[DFT-r2SCAN] hexagonal UFeGa (P6̄2m): formation enthalpy = -0.13 eV atom⁻¹
[DFT-r2SCAN] monoclinic Ag₂CdSiO₄ (Pc): formation enthalpy = -1.49 eV atom⁻¹
[DFT-r2SCAN] triclinic BaSrCeBiO₆ (P1̄): formation enthalpy = -2.69 eV atom⁻¹
[DFT-r2SCAN] tetragonal Co₂N (dicobalt nitride) (P4/mmm): formation enthalpy = 0.18 eV atom⁻¹
[r2SCAN+U] monoclinic Y₂VO₅ (C2/c): formation enthalpy = -3.40 eV atom⁻¹
[r2SCANh] monoclinic Sr₂GeO₄ (strontium orthogermanate) (P2₁/c): formation enthalpy = -2.75 eV atom⁻¹
[DFT-r2SCAN] monoclinic Y₅Pt₂ (C2/c): formation enthalpy = -0.86 eV atom⁻¹
[r2SCAN+rVV10] Sr3Cu4Zn4 (Immm): formation enthalpy = -0.12 eV atom⁻¹
[DFT-r2SCAN] orthorhombic Hf₄CN (Imma): formation enthalpy = -1.03 eV atom⁻¹
[r2SCANh] InGa15Mo8O48 (Fmm2): formation enthalpy = -1.99 eV atom⁻¹
[DFT-r2SCAN] rock-salt zirconium carbide, NSP calculation: formation enthalpy = -1.00 eV atom⁻¹ [observed: ZrC (Fm-3m): formation enthalpy -188 kJ/mol (298 K)]
[DFT-r2SCAN] monoclinic YTa₄₄B₉₀ (C2/m): formation enthalpy = -0.68 eV atom⁻¹
[DFT-r2SCAN] cubic Sc₃Fe₃InGa₈ (Pm3̄m): formation enthalpy = -0.40 eV atom⁻¹
[DFT-r2SCAN] tetragonal DyRh₂Ge₂ (I4/mmm): formation enthalpy = -0.96 eV atom⁻¹
[r2SCANh] rhombohedral Ga₁₂Al₄P₁₅N (R3m): formation enthalpy = -0.58 eV atom⁻¹
[DFT-HSE06] monoclinic SrCoRuO₅ (C2/c): formation enthalpy = -1.63 eV atom⁻¹
[DFT-r2SCAN] tetragonal MgAl₂GeN₄ (I4̄2m): formation enthalpy = -1.15 eV atom⁻¹
[r2SCAN+rVV10] orthorhombic SrO₂ (strontium peroxide) (Pnma): formation enthalpy = -2.14 eV atom⁻¹ [observed: SrO2 (I4/mmm): formation enthalpy -641.42 kJ/mol, or -2.216 eV/atom (298 K)]
[r2SCAN+rVV10] tetragonal Sc₃S₄ (I4/mmm): formation enthalpy = -2.20 eV atom⁻¹
[DFT-r2SCAN] monoclinic Ca₇ZnZr₁₂O₃₂ (Cm): formation enthalpy = -3.48 eV atom⁻¹
[DFT-r2SCAN] tetragonal CaMgAl₃ (I4̄m2): formation enthalpy = -0.20 eV atom⁻¹
[DFT-r2SCAN] trigonal ScTiO (P3m1): formation enthalpy = -1.98 eV atom⁻¹
[DFT-r2SCAN] tetragonal La₂MgBi₂ (I4/mmm): formation enthalpy = -0.97 eV atom⁻¹
[DFT-r2SCAN] hexagonal Np₂Ir₃Ge (P6₃/mmc): formation enthalpy = -0.80 eV atom⁻¹